Computed values

| Compound | Space group | Theory | Volume [Å³/atom] |
|---|---|---|---|
| K3AgMg4(AsO4)4·4H2O | P1 | HSE06 | 11.9 |